Relaxed structures from a DFT study of a Ga vacancy near the interface of SiO2 on the polar faces of GaN

They can include metastable forms and reference structures, such as a clean host or a free molecule. Learned potentials proposed many of the starting structures, and made any amorphous part.

A periodic cell (Ga78H6N75O73Si33, charge -1, net moment 2 μB), relaxed in r2SCAN:
265
Lattice="11.4786 0 0 -0.4415 11.4701 0 0.483 -0.349 25.1699" pbc="T T T"
N 2.286 8.888 0.418
N 8.451 7.244 0.499
N 4.587 11.152 0.581
N 9.371 4.221 0.685
N 6.24 4.922 0.724
N 3.21 5.773 0.699
N 0.102 6.516 0.701
N 5.404 8.052 0.667
N 1.879 0.503 0.835
N 0.999 3.511 0.836
N 10.701 9.604 0.81
N 7.717 10.391 0.819
N 10.307 1.228 0.892
N 7.191 1.967 0.872
N 4.102 2.766 0.945
Ga 1.865 7.1 1.249
Ga 10.245 7.778 1.246
Ga 4.061 9.388 1.2
Ga 3.713 0.926 1.333
Ga 8.005 5.472 1.255
Ga 7.19 8.589 1.313
Ga 1.018 10.132 1.314
Ga 6.753 0.155 1.362
Ga 8.968 2.472 1.427
Ga 2.753 4.037 1.426
Ga 11.11 4.779 1.357
Ga 4.987 6.242 1.354
Ga 0.556 1.747 1.493
Ga 5.873 3.226 1.507
Ga 9.447 10.929 1.481
N 8.054 5.539 3.238
N 1.884 7.091 3.222
N 10.242 7.823 3.229
N 4.079 9.364 3.191
N 6.746 0.171 3.315
N 3.672 0.94 3.307
N 11.137 4.769 3.312
N 4.977 6.299 3.29
N 7.182 8.582 3.26
N 1.01 10.117 3.268
N 0.576 1.726 3.408
N 8.945 2.484 3.374
N 5.864 3.236 3.416
N 2.758 4.022 3.354
N 9.412 10.893 3.4
Ga 3.202 5.82 3.929
Ga 0.11 6.572 3.899
Ga 8.5 7.304 3.924
Ga 5.401 8.098 3.898
Ga 2.338 8.857 3.916
Ga 10.731 9.586 3.946
Ga 4.539 11.127 3.94
Ga 1.909 0.425 3.954
Ga 10.281 1.217 4.016
Ga 7.184 1.947 4.003
Ga 4.081 2.726 3.992
Ga 0.993 3.522 3.996
Ga 9.366 4.285 3.963
Ga 6.31 5.041 3.964
Ga 7.626 10.367 3.95
N 1.898 0.432 5.9
N 7.175 1.969 5.935
N 4.085 2.748 5.935
N 0.995 3.514 5.926
N 9.364 4.292 5.912
N 6.305 5.052 5.903
N 3.214 5.821 5.865
N 0.114 6.575 5.866
N 8.499 7.319 5.881
N 5.413 8.102 5.862
N 2.338 8.862 5.859
N 10.733 9.604 5.896
N 7.625 10.379 5.893
N 4.548 11.145 5.884
N 10.283 1.214 5.955
Ga 3.662 0.941 6.545
Ga 8.938 2.497 6.545
Ga 2.762 4.052 6.542
Ga 11.142 4.79 6.528
Ga 4.978 6.334 6.529
Ga 1.894 7.086 6.511
Ga 10.257 7.836 6.546
Ga 7.163 8.598 6.522
Ga 9.397 10.874 6.537
Ga 6.747 0.179 6.561
Ga 0.592 1.714 6.558
Ga 5.863 3.272 6.562
Ga 8.044 5.558 6.595
Ga 4.1 9.367 6.584
Ga 1.022 10.123 6.552
N 4.94 6.109 8.441
N 1.897 7.084 8.444
N 7.379 8.664 8.433
N 6.765 0.2 8.509
N 3.659 0.98 8.486
N 0.609 1.713 8.516
N 8.93 2.496 8.473
N 5.867 3.284 8.511
N 2.74 4.072 8.474
N 11.139 4.779 8.467
N 10.247 7.846 8.511
N 4.037 9.443 8.461
N 1.007 10.143 8.51
N 9.413 10.885 8.481
N 8.036 5.547 8.563
Ga 10.27 1.224 9.045
Ga 4.066 2.789 9.063
Ga 1 3.529 9.124
Ga 9.384 4.258 9.146
Ga 0.147 6.566 9.057
Ga 2.367 8.846 9.119
Ga 10.743 9.635 9.149
Ga 4.547 11.143 9.103
Ga 1.941 0.427 9.175
Ga 7.173 1.988 9.158
Ga 3.199 5.845 9.212
Ga 8.469 7.309 9.226
Ga 7.647 10.41 9.194
Ga 6.291 5.039 9.302
N 10.281 1.224 10.946
N 4.024 2.805 10.946
N 0.168 6.568 10.964
N 7.158 1.978 11.11
N 0.967 3.504 11.096
N 9.383 4.224 11.065
N 3.238 5.819 11.123
N 2.384 8.833 11.054
N 10.818 9.607 11.149
N 7.738 10.395 11.118
N 4.551 11.167 11.072
N 8.511 7.319 11.209
N 1.969 0.445 11.264
N 6.252 4.997 11.3
Ga 4.198 9.301 11.397
Ga 0.541 1.687 11.49
Ga 10.325 7.801 11.458
N 5.502 8.071 11.6
Ga 6.789 0.167 11.714
Ga 3.799 1.071 11.713
Ga 8.951 2.447 11.73
Ga 5.752 3.155 11.743
Ga 11.135 4.822 11.66
Ga 9.514 10.934 11.729
Ga 2.751 4.051 11.785
Ga 8.071 5.478 11.805
Ga 1.907 7.063 11.819
Ga 1.13 10.068 11.887
Ga 4.932 6.326 12.05
Ga 7.239 8.664 11.978
O 4.891 2.046 13.199
O 10.734 0.02 13.32
H 2.672 3.93 13.303
H 1.715 6.979 13.322
O 11.055 5.386 13.375
O 6.625 -0.166 13.455
O 9.004 2.005 13.486
O 8.383 5.245 13.552
O 1.428 9.69 13.633
O 7.604 9.061 13.735
O 4.741 6.161 13.883
Si 9.769 0.86 14.342
Si 9.781 5.349 14.342
Si 7.042 10.393 14.468
Si 4.949 2.398 14.81
O 6.119 3.54 14.907
O 3.188 8.042 14.937
Si 2.345 9.428 14.918
O 8.743 -0.197 15.025
O 3.449 10.627 14.956
Si 3.895 6.601 15.178
O 3.495 2.932 15.286
O 9.736 6.705 15.269
O 9.929 4.111 15.355
O 2.715 5.485 15.435
O 10.66 1.564 15.501
O 5.354 1.152 15.746
O 5.987 10.159 15.701
O 0.935 3.464 15.807
Si 2.461 3.981 15.967
O 7.44 5.713 16.04
Si 4.649 11.033 15.969
Si 10.874 3.054 16.098
Si 6.825 4.2 16.213
O 1.47 9.476 16.271
Si 8.607 6.815 16.414
O 4.773 6.716 16.588
O 8.22 8.387 16.641
O 7.872 3.14 16.837
O 10.453 9.842 16.892
O 5.639 4.368 17.314
O 2.711 3.979 17.547
Si 8.974 9.548 17.497
Si 0.462 9.556 17.498
O 4.143 10.767 17.486
O 10.359 3.068 17.659
O 8.022 10.838 17.745
Si 5.288 5.851 17.879
O 9.162 6.349 17.871
Si 8.801 3.047 18.168
O 0.502 8.156 18.34
O 0.912 10.776 18.493
O 6.634 6.339 18.699
Si 2.755 4.794 18.919
Si 4.792 -0.217 19.012
O 8.495 1.687 18.972
O 4.094 5.714 18.965
O 9.327 9.07 19.017
Si 7.931 0.18 19.058
O 1.464 5.755 19.101
Si 8.17 5.879 19.068
O 6.341 0.172 19.184
O 8.381 4.269 19.165
O 3.941 1.146 19.264
Si 0.995 7.228 19.574
Si 1.135 -0.205 20.031
O 2.796 3.614 20.006
O 3.916 10.03 20.006
O 1.624 1.309 20.335
Si 3.078 2.058 20.298
O 2.283 7.931 20.255
Si 9.399 10.009 20.343
O 8.06 10.905 20.392
O 10.608 11.082 20.376
O 8.625 6.56 20.46
O 11.262 7.011 20.653
Si 2.795 9.307 20.933
O 1.53 10.311 21.029
Si 9.805 7.292 21.291
O 9.572 8.885 21.475
O 3.95 2.18 21.652
O 5.343 0.042 22.319
O 3.214 8.928 22.464
Si 4.833 1.483 22.788
O 9.673 6.73 22.835
O 5.736 8.977 23.377
O 6.05 2.252 23.544
O 4.904 4.475 23.498
O 11.071 4.587 23.526
O 2.318 5.086 23.539
O 1.082 7.683 23.511
O 9.768 2.244 23.605
O 8.357 4.421 23.611
O 6.981 6.586 23.641
O 1.121 1.228 23.717
O 7.788 -0.226 23.779
O 4.287 6.925 23.779
Si 2.258 8.73 23.776
O 8.336 8.662 23.795
Ga 5.602 10.714 23.763
O 9.916 10.681 23.799
O 3.701 1.055 23.94
Ga 6.597 4.021 23.947
Ga 0.743 5.923 23.911
Si 8.534 7.077 23.929
O 1.629 10.238 23.855
Si 9.786 3.784 24.031
Ga 10.857 0.92 24.09
Si 3.77 5.407 24.074
Si 5.739 7.581 24.068
Si 2.307 0.312 24.248
Si 8.45 10.195 24.218
H 7.65 1.589 25.016
H 1.487 3.11 24.983
H 11.131 9.373 24.963
H 4.659 2.444 25.1

A periodic cell (Ga78H6N75O73Si33, charge +1), relaxed in r2SCAN:
265
Lattice="11.4786 0 0 -0.4415 11.4701 0 0.483 -0.349 25.1699" pbc="T T T"
N 2.286 8.842 0.433
N 8.442 7.195 0.509
N 4.579 11.104 0.597
N 9.361 4.179 0.703
N 6.232 4.874 0.739
N 3.199 5.727 0.71
N 0.098 6.477 0.713
N 5.395 8.002 0.681
N 1.868 0.452 0.845
N 0.986 3.463 0.846
N 10.693 9.554 0.829
N 7.709 10.344 0.846
N 10.296 1.182 0.904
N 7.181 1.923 0.892
N 4.089 2.718 0.959
Ga 10.233 7.728 1.248
Ga 4.055 9.339 1.197
Ga 3.7 0.876 1.326
Ga 7.994 5.427 1.259
Ga 4.976 6.189 1.348
Ga 1.859 7.058 1.251
Ga 7.181 8.54 1.31
Ga 1.012 10.082 1.308
Ga 6.744 0.109 1.361
Ga 8.962 2.427 1.428
Ga 2.74 3.989 1.423
Ga 11.102 4.737 1.355
Ga 0.546 1.696 1.492
Ga 5.86 3.18 1.512
Ga 9.442 10.884 1.487
N 4.075 9.307 3.218
N 6.737 0.122 3.332
N 3.657 0.88 3.319
N 11.123 4.723 3.321
N 8.031 5.495 3.262
N 4.957 6.236 3.294
N 1.875 7.041 3.25
N 10.225 7.771 3.251
N 7.163 8.531 3.281
N 1.003 10.06 3.282
N 0.563 1.668 3.417
N 8.936 2.437 3.387
N 5.844 3.185 3.431
N 2.74 3.964 3.361
N 9.402 10.84 3.419
Ga 3.19 5.755 3.927
Ga 0.096 6.519 3.902
Ga 8.482 7.258 3.927
Ga 5.384 8.016 3.878
Ga 2.33 8.808 3.914
Ga 10.725 9.534 3.946
Ga 7.617 10.319 3.942
Ga 4.531 11.08 3.925
Ga 1.892 0.369 3.955
Ga 10.268 1.167 4.019
Ga 7.174 1.903 3.993
Ga 4.059 2.668 3.985
Ga 0.972 3.466 3.987
Ga 9.351 4.241 3.958
Ga 6.285 4.989 3.967
N 1.878 0.364 5.916
N 7.161 1.92 5.931
N 4.053 2.669 5.941
N 0.96 3.449 5.923
N 9.339 4.26 5.917
N 6.268 4.987 5.923
N 3.19 5.732 5.88
N 0.1 6.53 5.888
N 8.46 7.29 5.923
N 5.387 7.972 5.885
N 2.357 8.819 5.907
N 10.737 9.549 5.909
N 7.612 10.323 5.92
N 4.547 11.082 5.909
N 10.261 1.157 5.972
Ga 3.633 0.871 6.542
Ga 8.923 2.46 6.532
Ga 5.831 3.197 6.544
Ga 2.716 3.959 6.542
Ga 11.123 4.73 6.526
Ga 1.891 7.021 6.492
Ga 10.236 7.793 6.549
Ga 7.117 8.558 6.464
Ga 4.14 9.297 6.462
Ga 9.402 10.812 6.541
Ga 6.75 0.149 6.556
Ga 0.575 1.657 6.563
Ga 8.007 5.51 6.588
Ga 4.925 6.192 6.628
Ga 1.01 10.067 6.58
N 1.981 7.015 8.421
N 6.786 0.214 8.511
N 3.651 0.833 8.497
N 0.603 1.64 8.522
N 8.919 2.482 8.461
N 5.81 3.226 8.489
N 2.694 3.966 8.48
N 11.114 4.726 8.469
N 10.166 7.8 8.506
N 4.498 9.219 8.541
N 9.415 10.785 8.496
N 7.916 5.546 8.553
N 6.8 8.65 8.566
N 1.074 10.032 8.558
N 5.51 8.347 8.904
Ga 10.257 1.178 9.019
Ga 0.146 6.524 8.995
Ga 7.167 2.013 9.147
Ga 4.028 2.69 9.054
Ga 9.331 4.257 9.128
Ga 3.32 5.722 9.115
Ga 1.909 0.364 9.242
Ga 0.949 3.45 9.19
Ga 6.114 5.026 9.207
Ga 8.378 7.292 9.245
Ga 2.415 8.726 9.169
Ga 10.751 9.523 9.225
Ga 7.646 10.442 9.202
Ga 4.62 11.181 9.159
N 10.222 1.185 10.892
N 3.976 2.744 10.933
N 0.231 6.542 10.851
N 3.276 5.772 11.038
N 7.121 1.973 11.088
N 9.344 4.232 11.054
N 2.428 8.808 11.073
N 7.732 10.365 11.117
N 4.546 11.137 11.102
N 0.891 3.436 11.206
N 6.184 4.973 11.22
N 8.482 7.298 11.18
N 10.799 9.49 11.247
N 1.928 0.402 11.285
Ga 11.101 4.86 11.6
N 5.494 8.075 11.641
Ga 4.184 9.317 11.58
Ga 6.802 0.172 11.724
Ga 0.426 1.571 11.713
Ga 8.923 2.438 11.668
Ga 5.701 3.132 11.721
Ga 1.931 6.994 11.737
Ga 10.341 7.599 11.671
Ga 9.538 10.907 11.699
Ga 3.751 1.042 11.753
Ga 2.726 4.015 11.763
Ga 7.986 5.464 11.751
Ga 1.118 10.022 11.908
Ga 4.921 6.29 12.033
Ga 7.261 8.631 11.994
O 10.615 6.074 13.035
O 10.95 0.339 13.189
O 4.874 2.036 13.194
H 1.749 6.881 13.248
H 2.747 4.02 13.289
O 8.962 2.04 13.429
O 6.681 -0.166 13.456
O 8.171 5.331 13.536
O 1.501 9.738 13.642
O 7.625 9.031 13.738
O 4.78 6.185 13.858
Si 9.59 5.604 14.234
Si 9.838 0.982 14.271
Si 7.133 10.403 14.452
Si 4.958 2.43 14.806
O 8.501 11.229 14.835
O 6.087 3.612 14.856
O 10.138 4.277 14.948
O 3.22 8.064 14.856
Si 2.415 9.466 14.933
O 3.558 10.631 14.957
Si 3.936 6.642 15.155
O 3.511 2.952 15.299
O 9.618 6.849 15.264
O 2.77 5.521 15.414
O 10.625 1.726 15.459
O 5.412 1.199 15.735
O 0.981 3.543 15.693
O 6.118 10.252 15.72
Si 10.897 3.251 15.941
Si 2.495 4.029 15.963
O 7.384 5.83 16.018
Si 4.742 11.077 15.982
Si 6.786 4.304 16.154
O 1.549 9.511 16.285
Si 8.522 6.941 16.441
O 4.795 6.799 16.56
O 7.906 3.285 16.707
O 8.185 8.515 16.673
O 10.514 9.845 16.855
O 5.62 4.439 17.277
O 10.348 3.381 17.474
O 2.65 4.038 17.55
Si 0.511 9.559 17.499
Si 9.037 9.634 17.499
O 4.236 10.802 17.491
O 8.133 10.963 17.692
Si 5.278 5.925 17.861
O 9.126 6.452 17.861
Si 8.822 3.2 18.053
O 0.533 8.139 18.299
O 0.936 10.764 18.519
O 6.612 6.417 18.686
O 8.592 1.81 18.828
Si 2.759 4.837 18.934
O 4.072 5.794 18.922
Si 4.892 -0.188 19.025
Si 8.028 0.307 18.998
O 9.389 9.173 19.019
O 6.436 0.261 19.145
O 8.354 4.352 19.101
Si 8.146 5.962 19.061
O 1.469 5.778 19.197
O 4.01 1.15 19.294
Si 1.004 7.276 19.591
Si 1.209 -0.157 20.044
O 2.914 3.65 19.998
O 4.042 10.031 20.004
O 2.279 8.028 20.242
O 1.647 1.386 20.262
Si 3.127 2.084 20.293
O 8.163 11.068 20.347
Si 9.445 10.089 20.362
O 8.611 6.617 20.456
O 10.711 11.084 20.472
O 11.248 7.115 20.655
Si 2.88 9.364 20.931
O 1.696 10.458 21.051
Si 9.785 7.354 21.294
O 9.498 8.94 21.487
O 3.936 2.167 21.689
O 5.353 0.022 22.319
O 3.244 8.926 22.468
Si 4.826 1.452 22.805
O 9.668 6.738 22.823
O 5.73 8.939 23.397
O 4.907 4.448 23.507
O 11.056 4.562 23.545
O 1.112 7.63 23.502
O 6.037 2.215 23.582
O 9.754 2.207 23.628
O 8.354 4.405 23.632
O 2.31 5.024 23.555
O 6.967 6.542 23.648
O 1.112 1.182 23.731
O 7.781 -0.263 23.813
O 4.266 6.892 23.794
O 8.311 8.616 23.832
Si 2.276 8.689 23.762
O 9.909 10.632 23.831
Ga 5.596 10.678 23.759
Ga 6.594 3.985 23.95
Ga 0.745 5.884 23.909
Si 8.524 7.029 23.928
O 1.612 10.18 23.873
O 3.701 0.989 23.957
Si 9.778 3.75 24.043
Ga 10.846 0.877 24.091
Si 3.761 5.365 24.077
Si 5.728 7.538 24.072
Si 2.297 0.259 24.249
Si 8.44 10.15 24.239
H 7.637 1.546 25.035
H 1.475 3.061 24.991
H 11.121 9.326 24.981
H 4.657 2.398 25.113

A periodic cell (Ga78H6N75O73Si33, charge +2, net moment 1 μB), relaxed in r2SCAN:
265
Lattice="11.4786 0 0 -0.4415 11.4701 0 0.483 -0.349 25.1699" pbc="T T T"
N 2.306 8.853 0.405
N 8.477 7.227 0.519
N 4.593 11.129 0.582
N 9.396 4.203 0.697
N 3.247 5.736 0.713
N 0.133 6.479 0.694
N 5.412 8.034 0.668
N 1.873 0.457 0.833
N 1.016 3.469 0.842
N 6.287 4.961 0.774
N 10.706 9.569 0.822
N 7.718 10.372 0.836
N 10.307 1.195 0.893
N 7.201 1.959 0.861
N 4.115 2.734 0.9
Ga 1.885 7.069 1.248
Ga 4.065 9.369 1.206
Ga 3.706 0.899 1.32
Ga 8.067 5.465 1.314
Ga 10.279 7.743 1.254
Ga 7.205 8.573 1.327
Ga 1.023 10.088 1.317
Ga 6.76 0.145 1.364
Ga 8.983 2.448 1.434
Ga 2.766 3.994 1.43
Ga 11.142 4.747 1.368
Ga 4.995 6.249 1.405
Ga 0.556 1.708 1.495
Ga 5.882 3.219 1.468
Ga 9.455 10.899 1.49
N 1.899 7.055 3.227
N 10.259 7.785 3.239
N 4.089 9.335 3.203
N 6.752 0.146 3.318
N 3.673 0.912 3.299
N 11.153 4.733 3.32
N 8.074 5.51 3.271
N 4.986 6.276 3.326
N 7.191 8.551 3.276
N 1.02 10.081 3.272
N 0.581 1.687 3.413
N 8.954 2.453 3.383
N 5.868 3.212 3.389
N 2.77 3.984 3.354
N 9.419 10.858 3.411
Ga 3.205 5.778 3.936
Ga 0.123 6.532 3.906
Ga 8.517 7.278 3.936
Ga 5.413 8.074 3.909
Ga 2.34 8.823 3.911
Ga 10.741 9.552 3.946
Ga 4.543 11.109 3.928
Ga 1.913 0.389 3.956
Ga 10.288 1.181 4.024
Ga 7.188 1.924 3.994
Ga 4.091 2.694 3.987
Ga 1.004 3.48 3.995
Ga 9.387 4.247 3.975
Ga 6.323 5.003 3.968
Ga 7.635 10.343 3.954
N 1.897 0.387 5.912
N 7.172 1.93 5.935
N 4.081 2.707 5.941
N 0.999 3.468 5.926
N 9.372 4.253 5.923
N 6.311 5.008 5.911
N 3.217 5.769 5.877
N 0.125 6.528 5.879
N 8.506 7.282 5.893
N 5.421 8.064 5.896
N 2.336 8.83 5.868
N 10.742 9.564 5.901
N 7.631 10.343 5.907
N 4.548 11.115 5.889
N 10.285 1.171 5.97
Ga 3.652 0.906 6.547
Ga 8.938 2.459 6.54
Ga 11.151 4.736 6.536
Ga 4.979 6.278 6.516
Ga 1.903 7.045 6.501
Ga 10.269 7.797 6.54
Ga 7.188 8.562 6.523
Ga 4.098 9.335 6.504
Ga 9.411 10.828 6.544
Ga 6.753 0.143 6.558
Ga 0.596 1.678 6.565
Ga 5.86 3.227 6.556
Ga 2.75 4.001 6.554
Ga 8.054 5.517 6.594
Ga 1.012 10.088 6.569
N 4.926 6.042 8.444
N 1.923 7.043 8.434
N 3.937 9.503 8.431
N 6.767 0.149 8.524
N 3.64 0.916 8.504
N 0.609 1.668 8.524
N 8.923 2.456 8.47
N 5.847 3.23 8.508
N 2.709 4.007 8.501
N 11.141 4.713 8.481
N 10.26 7.795 8.499
N 7.41 8.627 8.454
N 9.435 10.818 8.499
N 8.033 5.508 8.566
N 1.002 10.097 8.554
Ga 10.273 1.182 9.027
Ga 0.154 6.512 9.014
Ga 7.174 1.955 9.146
Ga 4.05 2.74 9.077
Ga 9.379 4.217 9.143
Ga 1.907 0.4 9.235
Ga 0.968 3.455 9.202
Ga 3.177 5.771 9.21
Ga 8.521 7.256 9.239
Ga 2.297 8.78 9.163
Ga 10.735 9.542 9.22
Ga 7.674 10.387 9.206
Ga 4.562 11.182 9.156
Ga 6.295 4.973 9.282
N 10.237 1.182 10.903
N 0.236 6.519 10.879
N 3.991 2.756 10.959
N 7.13 1.948 11.094
N 9.359 4.208 11.082
N 3.235 5.765 11.126
N 2.392 8.787 11.092
N 7.744 10.363 11.143
N 4.546 11.147 11.119
N 0.9 3.427 11.225
N 8.512 7.267 11.199
N 1.934 0.405 11.292
N 6.221 4.947 11.278
N 10.793 9.482 11.256
Ga 4.114 9.362 11.549
Ga 11.107 4.843 11.629
Ga 6.808 0.159 11.739
Ga 0.434 1.569 11.727
Ga 8.928 2.416 11.683
Ga 10.364 7.588 11.702
N 5.485 8.059 11.725
Ga 9.55 10.911 11.705
Ga 3.748 1.049 11.766
Ga 5.724 3.102 11.75
Ga 2.715 3.986 11.811
Ga 8.024 5.445 11.802
Ga 1.899 6.997 11.812
Ga 1.095 10.034 11.916
Ga 4.902 6.19 12.048
Ga 7.349 8.63 11.979
O 10.623 6.06 13.068
O 10.954 0.326 13.204
O 4.884 2.026 13.218
H 2.752 3.952 13.336
H 1.687 6.928 13.318
O 8.929 1.986 13.441
O 6.198 11.249 13.461
O 8.18 5.32 13.585
O 1.493 9.744 13.643
O 7.524 8.949 13.759
O 4.818 6.298 13.867
Si 9.824 0.942 14.281
Si 9.605 5.588 14.27
Si 7.095 10.359 14.459
Si 4.959 2.418 14.83
O 8.491 11.158 14.804
O 6.063 3.624 14.882
O 3.19 8.073 14.902
Si 2.391 9.482 14.943
O 10.149 4.246 14.956
O 3.544 10.637 14.954
Si 3.929 6.663 15.179
O 3.51 2.917 15.339
O 9.628 6.825 15.309
O 2.802 5.492 15.357
O 10.595 1.69 15.48
O 0.984 3.506 15.696
O 6.095 10.223 15.737
O 5.43 1.186 15.751
Si 10.897 3.216 15.951
Si 2.492 4.019 15.954
Si 4.729 11.068 15.983
O 7.368 5.83 16.051
Si 6.774 4.303 16.181
O 1.507 9.545 16.278
Si 8.512 6.935 16.465
O 4.778 6.792 16.586
O 7.901 3.282 16.718
O 8.149 8.506 16.669
O 10.459 9.848 16.841
O 5.613 4.436 17.311
O 10.349 3.365 17.482
O 2.629 4.104 17.539
Si 0.455 9.556 17.478
Si 8.985 9.637 17.492
O 4.203 10.786 17.486
O 8.073 10.961 17.685
Si 5.273 5.923 17.89
O 9.112 6.469 17.895
Si 8.822 3.195 18.06
O 0.493 8.128 18.261
O 0.872 10.738 18.519
O 6.603 6.413 18.722
O 8.586 1.806 18.833
Si 2.737 4.88 18.933
Si 4.845 -0.147 18.997
Si 7.977 0.321 18.986
O 4.066 5.811 18.954
O 9.34 9.177 19.013
O 6.38 0.329 19.123
O 8.354 4.347 19.11
Si 8.138 5.954 19.087
O 3.929 1.181 19.221
O 1.458 5.822 19.22
Si 0.973 7.319 19.579
Si 1.123 -0.145 20.018
O 2.864 3.672 19.981
O 4.009 10.111 20.033
O 1.509 1.423 20.123
Si 2.991 2.088 20.186
O 2.226 8.113 20.232
O 8.085 11.061 20.337
Si 9.371 10.09 20.357
O 8.599 6.588 20.498
O 10.643 11.076 20.483
O 11.224 7.17 20.646
Si 2.831 9.435 20.931
O 1.664 10.556 21.055
Si 9.767 7.374 21.296
O 9.418 8.946 21.487
O 3.698 2.053 21.642
O 5.482 0.084 22.285
O 3.22 9.007 22.473
Si 4.656 1.385 22.692
O 9.717 6.788 22.845
O 5.867 2.286 23.364
O 5.694 8.945 23.366
O 11.134 4.529 23.52
O 1.174 7.573 23.455
O 9.743 2.22 23.637
O 4.988 4.34 23.57
O 8.469 4.484 23.582
O 2.379 4.949 23.562
O 1.101 1.185 23.718
O 6.998 6.519 23.672
O 4.359 6.801 23.727
O 7.771 -0.248 23.802
O 8.246 8.623 23.836
Si 2.253 8.7 23.758
O 9.897 10.635 23.809
Ga 5.591 10.682 23.785
O 3.684 0.846 23.9
Ga 0.813 5.845 23.906
O 1.5 10.146 23.883
Si 9.844 3.76 24.047
Ga 6.734 4.484 24.006
Si 8.588 7.063 23.956
Ga 10.834 0.881 24.086
Si 3.81 5.314 24.102
Si 5.741 7.565 24.079
Si 2.24 0.217 24.249
Si 8.432 10.166 24.235
H 7.71 1.578 25.006
H 1.5 3.069 24.988
H 11.137 9.346 24.976
H 4.664 2.425 25.055
